First-principles data

## protonolysis reaction W(NH₂)₂Cl₄(g) + NH₃(g) → W(NH₂)₃Cl₃(g) + HCl(g)
transition-state theory with Eckart tunneling on PW6B95-D3(BJ)//ωB97X-D3(BJ) results
remark: the same calculation in ωB97M-V missed its lab check on rates
log10 k at 100 °C (high-pressure limit, k in cm³ molecule⁻¹ s⁻¹): -18.4
log10 k at 200 °C (high-pressure limit, k in cm³ molecule⁻¹ s⁻¹): -17.4
log10 k at 300 °C (high-pressure limit, k in cm³ molecule⁻¹ s⁻¹): -16.7
log10 k at 400 °C (high-pressure limit, k in cm³ molecule⁻¹ s⁻¹): -16.3

## gas-phase abstraction MoHCp(CO)3 + Cl → MoCp(CO)3 + HCl
transition-state theory with Eckart tunneling on PW6B95-D3(BJ)//ωB97X-D3(BJ) results
remark: not checked against measurements; in ωB97M-V at 300 °C it's limited by collisions, so only an upper bound; overstated, as the saddle lies below the reactants
log10 k at 100 °C (high-pressure limit, k in cm³ molecule⁻¹ s⁻¹): -9.4
log10 k at 200 °C (high-pressure limit, k in cm³ molecule⁻¹ s⁻¹): -9.4
log10 k at 300 °C (high-pressure limit, k in cm³ molecule⁻¹ s⁻¹): -9.3
log10 k at 400 °C (high-pressure limit, k in cm³ molecule⁻¹ s⁻¹): -9.3

## GaF₃ + SiHCl₃ → Ga(SiCl₃)F₂ + HF (silylation, gas phase)
transition-state theory with Eckart tunneling on r2SCAN-D4//ωB97X-D3(BJ) results
remark: not checked against measurements
log10 k at 100 °C (high-pressure limit, k in cm³ molecule⁻¹ s⁻¹): -28.9
log10 k at 200 °C (high-pressure limit, k in cm³ molecule⁻¹ s⁻¹): -25.8
log10 k at 300 °C (high-pressure limit, k in cm³ molecule⁻¹ s⁻¹): -23.8
log10 k at 400 °C (high-pressure limit, k in cm³ molecule⁻¹ s⁻¹): -22.3

## vapor-phase ligand metathesis of Al(C₂H₅)₂Cl with Zn(C₂H₅)₂ giving Al(C₂H₅)₃ and Zn(C₂H₅)Cl
transition-state theory with Eckart tunneling on ωB97M-V//ωB97X-D3(BJ) results
remark: not checked against measurements; overstated, as the saddle lies below the reactants
log10 k at 100 °C (high-pressure limit, k in cm³ molecule⁻¹ s⁻¹): -14.3
log10 k at 200 °C (high-pressure limit, k in cm³ molecule⁻¹ s⁻¹): -14.6
log10 k at 300 °C (high-pressure limit, k in cm³ molecule⁻¹ s⁻¹): -14.8
log10 k at 400 °C (high-pressure limit, k in cm³ molecule⁻¹ s⁻¹): -14.9

## gas-phase ligand exchange Ru(CH3)Cp(CO)2 + Al(CH3)3 → Ru(CH3)2(CO)2 + Al(CH3)2Cp
transition-state theory with Eckart tunneling on PW6B95-D3(BJ)//ωB97X-D3(BJ) results
remark: not checked against measurements; in ωB97M-V at 300 °C it's limited by the products' separation, so only an upper bound
log10 k at 100 °C (high-pressure limit, k in cm³ molecule⁻¹ s⁻¹): -35.4
log10 k at 200 °C (high-pressure limit, k in cm³ molecule⁻¹ s⁻¹): -29.5
log10 k at 300 °C (high-pressure limit, k in cm³ molecule⁻¹ s⁻¹): -25.7
log10 k at 400 °C (high-pressure limit, k in cm³ molecule⁻¹ s⁻¹): -23.3

## vapor-phase ligand metathesis of InCl₃ with GeH₄ giving InHCl₂ and GeH₃Cl
transition-state theory with Eckart tunneling on PBE0-D3(BJ)//ωB97X-D3(BJ) results
remark: not checked against measurements
log10 k at 100 °C (high-pressure limit, k in cm³ molecule⁻¹ s⁻¹): -23.5
log10 k at 200 °C (high-pressure limit, k in cm³ molecule⁻¹ s⁻¹): -21.2
log10 k at 300 °C (high-pressure limit, k in cm³ molecule⁻¹ s⁻¹): -19.7
log10 k at 400 °C (high-pressure limit, k in cm³ molecule⁻¹ s⁻¹): -18.6

## protonolysis reaction SiH₂Cl₂(g) + CH₃C(O)OH(g) → SiH₂ClOC(CH₃)(O)(g) + HCl(g)
transition-state theory with Eckart tunneling on ωB97M-V//ωB97X-D3(BJ) results
remark: this method missed its lab check on rates
log10 k at 100 °C (high-pressure limit, k in cm³ molecule⁻¹ s⁻¹): -22.2
log10 k at 200 °C (high-pressure limit, k in cm³ molecule⁻¹ s⁻¹): -20.7
log10 k at 300 °C (high-pressure limit, k in cm³ molecule⁻¹ s⁻¹): -19.7
log10 k at 400 °C (high-pressure limit, k in cm³ molecule⁻¹ s⁻¹): -19.0

## vapor-phase ligand metathesis of GeH₄ with BCl₃ giving GeH₃Cl and BHCl₂
transition-state theory with Eckart tunneling on PW6B95-D3(BJ)//ωB97X-D3(BJ) results
remark: not checked against measurements
log10 k at 100 °C (high-pressure limit, k in cm³ molecule⁻¹ s⁻¹): -27.2
log10 k at 200 °C (high-pressure limit, k in cm³ molecule⁻¹ s⁻¹): -24.1
log10 k at 300 °C (high-pressure limit, k in cm³ molecule⁻¹ s⁻¹): -22.1
log10 k at 400 °C (high-pressure limit, k in cm³ molecule⁻¹ s⁻¹): -20.6

## the gas-phase ligand exchange MoHCp(CO)3 + Zn(C2H5)2 → Mo(C2H5)Cp(CO)3 + ZnH(C2H5)
transition-state theory with Eckart tunneling on r2SCAN-D4//ωB97X-D3(BJ) results
remark: not checked against measurements; a lower saddle may exist
log10 k at 100 °C (high-pressure limit, k in cm³ molecule⁻¹ s⁻¹): -39.4
log10 k at 200 °C (high-pressure limit, k in cm³ molecule⁻¹ s⁻¹): -34.4
log10 k at 300 °C (high-pressure limit, k in cm³ molecule⁻¹ s⁻¹): -31.2
log10 k at 400 °C (high-pressure limit, k in cm³ molecule⁻¹ s⁻¹): -28.9

## vapor-phase ligand metathesis of SiHCl₃ with SiH₄ giving SiH₂Cl₂ and SiH₃Cl
transition-state theory with Eckart tunneling on r2SCAN-D4//ωB97X-D3(BJ) results
remark: not checked against measurements
log10 k at 100 °C (high-pressure limit, k in cm³ molecule⁻¹ s⁻¹): -38.2
log10 k at 200 °C (high-pressure limit, k in cm³ molecule⁻¹ s⁻¹): -32.8
log10 k at 300 °C (high-pressure limit, k in cm³ molecule⁻¹ s⁻¹): -29.3
log10 k at 400 °C (high-pressure limit, k in cm³ molecule⁻¹ s⁻¹): -26.8

## vapor-phase ligand metathesis of IrCl(CO)₃ with Al(C₂H₅)₃ giving Ir(C₂H₅)(CO)₃ and Al(C₂H₅)₂Cl
transition-state theory with Eckart tunneling on PBE0-D3(BJ)//ωB97X-D3(BJ) results
remark: not checked against measurements; overstated, as the saddle lies below the reactants
log10 k at 100 °C (high-pressure limit, k in cm³ molecule⁻¹ s⁻¹): -10.8
log10 k at 200 °C (high-pressure limit, k in cm³ molecule⁻¹ s⁻¹): -12.1
log10 k at 300 °C (high-pressure limit, k in cm³ molecule⁻¹ s⁻¹): -12.8
log10 k at 400 °C (high-pressure limit, k in cm³ molecule⁻¹ s⁻¹): -13.4

## the gas-phase ligand exchange SiBr4 + SiH2I2 → SiBr3I + SiH2BrI
transition-state theory with Eckart tunneling on r2SCAN-D4//ωB97X-D3(BJ) results
remark: not checked against measurements
log10 k at 100 °C (high-pressure limit, k in cm³ molecule⁻¹ s⁻¹): -39.1
log10 k at 200 °C (high-pressure limit, k in cm³ molecule⁻¹ s⁻¹): -34.0
log10 k at 300 °C (high-pressure limit, k in cm³ molecule⁻¹ s⁻¹): -30.7
log10 k at 400 °C (high-pressure limit, k in cm³ molecule⁻¹ s⁻¹): -28.4

## gas-phase oxidative addition Rh(C₂H₄)₂(acac) + CH₄ -> RhH(C₂H₄)₂(acac)(CH₃) (acac = acetylacetonate), acac: acetylacetonate
transition-state theory with Eckart tunneling on PW6B95-D3(BJ)//ωB97X-D3(BJ) results
remark: the same calculation in ωB97M-V missed its lab check on rates; may be far slower at low pressure
log10 k at 100 °C (high-pressure limit, k in cm³ molecule⁻¹ s⁻¹): -36.5
log10 k at 200 °C (high-pressure limit, k in cm³ molecule⁻¹ s⁻¹): -31.5
log10 k at 300 °C (high-pressure limit, k in cm³ molecule⁻¹ s⁻¹): -28.1
log10 k at 400 °C (high-pressure limit, k in cm³ molecule⁻¹ s⁻¹): -25.7

## the gas-phase protolysis GeCl4 + CH3C(O)OH → GeCl3OC(CH3)(O) + HCl
transition-state theory with Eckart tunneling on r2SCAN-D4//ωB97X-D3(BJ) results
remark: the same calculation in ωB97M-V missed its lab check on rates
log10 k at 100 °C (high-pressure limit, k in cm³ molecule⁻¹ s⁻¹): -21.2
log10 k at 200 °C (high-pressure limit, k in cm³ molecule⁻¹ s⁻¹): -19.8
log10 k at 300 °C (high-pressure limit, k in cm³ molecule⁻¹ s⁻¹): -18.9
log10 k at 400 °C (high-pressure limit, k in cm³ molecule⁻¹ s⁻¹): -18.2

## vapor-phase ligand metathesis of NbI₅ with BCl₃ giving NbClI₄ and BCl₂I
transition-state theory with Eckart tunneling on r2SCAN-D4//ωB97X-D3(BJ) results
remark: not checked against measurements
log10 k at 100 °C (high-pressure limit, k in cm³ molecule⁻¹ s⁻¹): -19.4
log10 k at 200 °C (high-pressure limit, k in cm³ molecule⁻¹ s⁻¹): -18.5
log10 k at 300 °C (high-pressure limit, k in cm³ molecule⁻¹ s⁻¹): -17.9
log10 k at 400 °C (high-pressure limit, k in cm³ molecule⁻¹ s⁻¹): -17.4

## protonolysis reaction Sn(CH₃)₄(g) + HCOOH(g) → Sn(HCOO)(CH₃)₃(g) + CH₄(g)
transition-state theory with Eckart tunneling on CCSD(T)//ωB97X-D3(BJ) results
remark: the same calculation in ωB97M-V missed its lab check on rates; its basis overbinds saddles with such heavy atoms, so the barrier is probably too low
log10 k at 100 °C (high-pressure limit, k in cm³ molecule⁻¹ s⁻¹): -29.1
log10 k at 200 °C (high-pressure limit, k in cm³ molecule⁻¹ s⁻¹): -26.0
log10 k at 300 °C (high-pressure limit, k in cm³ molecule⁻¹ s⁻¹): -23.9
log10 k at 400 °C (high-pressure limit, k in cm³ molecule⁻¹ s⁻¹): -22.4

## gas-phase reaction MoH2Cp2 + SiH(OSiH3)3 → MoH(Si(OSiH3)3)Cp2 + H2, second reactant: a molecular model of a hydride; surface modeled: silica
transition-state theory with Eckart tunneling on PBE0-D3(BJ)//ωB97X-D3(BJ) results
remark: not checked against measurements
log10 k at 100 °C (high-pressure limit, k in cm³ molecule⁻¹ s⁻¹): -38.8
log10 k at 200 °C (high-pressure limit, k in cm³ molecule⁻¹ s⁻¹): -33.7
log10 k at 300 °C (high-pressure limit, k in cm³ molecule⁻¹ s⁻¹): -30.4
log10 k at 400 °C (high-pressure limit, k in cm³ molecule⁻¹ s⁻¹): -27.9

## the gas-phase protolysis NbCp(CO)4 + CH3OH → Nb(CH3O)(CO)4 + CpH
transition-state theory with Eckart tunneling on ωB97M-V//ωB97X-D3(BJ) results
remark: this method missed its lab check on rates
log10 k at 100 °C (high-pressure limit, k in cm³ molecule⁻¹ s⁻¹): -33.0
log10 k at 200 °C (high-pressure limit, k in cm³ molecule⁻¹ s⁻¹): -29.1
log10 k at 300 °C (high-pressure limit, k in cm³ molecule⁻¹ s⁻¹): -26.6
log10 k at 400 °C (high-pressure limit, k in cm³ molecule⁻¹ s⁻¹): -24.7

## the gas-phase ligand exchange Mo(CH2CHCH2)Cp(CO)2 + AlH(CH3)2 → MoHCp(CO)2 + Al(CH2CHCH2)(CH3)2
transition-state theory with Eckart tunneling on ωB97M-V//ωB97X-D3(BJ) results
remark: not checked against measurements
log10 k at 100 °C (high-pressure limit, k in cm³ molecule⁻¹ s⁻¹): -26.2
log10 k at 200 °C (high-pressure limit, k in cm³ molecule⁻¹ s⁻¹): -23.7
log10 k at 300 °C (high-pressure limit, k in cm³ molecule⁻¹ s⁻¹): -22.1
log10 k at 400 °C (high-pressure limit, k in cm³ molecule⁻¹ s⁻¹): -21.1

## Co(CH₂CHCH₂)(CO)₃ + HN(CH₃)₂ → Co(N(CH₃)₂)(CO)₃ + CH₃CHCH₂ (protonolysis, gas phase)
transition-state theory with Eckart tunneling on ωB97M-V//ωB97X-D3(BJ) results
remark: this method missed its lab check on rates; needs a change of spin, so may be far slower
log10(k_∞/cm³ molecule⁻¹ s⁻¹) at 100 °C on the triplet surface: -29.9
log10(k_∞/cm³ molecule⁻¹ s⁻¹) at 200 °C on the triplet surface: -26.4
log10(k_∞/cm³ molecule⁻¹ s⁻¹) at 300 °C on the triplet surface: -24.1
log10(k_∞/cm³ molecule⁻¹ s⁻¹) at 400 °C on the triplet surface: -22.3

## vapor-phase ligand metathesis of IrCl(CO)₃ with Si₂H₆ giving IrH(CO)₃ and SiH₃SiH₂Cl
transition-state theory with Eckart tunneling on PBE0-D3(BJ)//ωB97X-D3(BJ) results
remark: not checked against measurements
log10 k at 100 °C (high-pressure limit, k in cm³ molecule⁻¹ s⁻¹): -19.2
log10 k at 200 °C (high-pressure limit, k in cm³ molecule⁻¹ s⁻¹): -18.4
log10 k at 300 °C (high-pressure limit, k in cm³ molecule⁻¹ s⁻¹): -17.8
log10 k at 400 °C (high-pressure limit, k in cm³ molecule⁻¹ s⁻¹): -17.3

## protonolysis reaction Ta(CH₃)₃Cl₂(g) + CH₃OH(g) → Ta(CH₃O)(CH₃)₂Cl₂(g) + CH₄(g)
transition-state theory with Eckart tunneling on ωB97M-V//ωB97X-D3(BJ) results
remark: this method missed its lab check on rates
log10 k at 100 °C (high-pressure limit, k in cm³ molecule⁻¹ s⁻¹): -19.1
log10 k at 200 °C (high-pressure limit, k in cm³ molecule⁻¹ s⁻¹): -18.3
log10 k at 300 °C (high-pressure limit, k in cm³ molecule⁻¹ s⁻¹): -17.6
log10 k at 400 °C (high-pressure limit, k in cm³ molecule⁻¹ s⁻¹): -17.1

## protonolysis reaction SiCl(CH₃)₃(g) + PH₃(g) → CH₃Si(CH₃)₂PH₂(g) + HCl(g)
transition-state theory with Eckart tunneling on PW6B95-D3(BJ)//ωB97X-D3(BJ) results
remark: the same calculation in ωB97M-V missed its lab check on rates
log10 k at 100 °C (high-pressure limit, k in cm³ molecule⁻¹ s⁻¹): -34.2
log10 k at 200 °C (high-pressure limit, k in cm³ molecule⁻¹ s⁻¹): -29.7
log10 k at 300 °C (high-pressure limit, k in cm³ molecule⁻¹ s⁻¹): -26.8
log10 k at 400 °C (high-pressure limit, k in cm³ molecule⁻¹ s⁻¹): -24.7

## gas-phase oxidative addition RhCp(CO) + HF → RhHCpF(CO)
transition-state theory with Eckart tunneling on CCSD(T)//ωB97X-D3(BJ) results
remark: the same calculation in ωB97M-V missed its lab check on rates; may be far slower at low pressure; its basis overbinds saddles with such heavy atoms, so the barrier is probably too low
log10 k at 100 °C (high-pressure limit, k in cm³ molecule⁻¹ s⁻¹): -15.0
log10 k at 200 °C (high-pressure limit, k in cm³ molecule⁻¹ s⁻¹): -14.6
log10 k at 300 °C (high-pressure limit, k in cm³ molecule⁻¹ s⁻¹): -14.4
log10 k at 400 °C (high-pressure limit, k in cm³ molecule⁻¹ s⁻¹): -14.2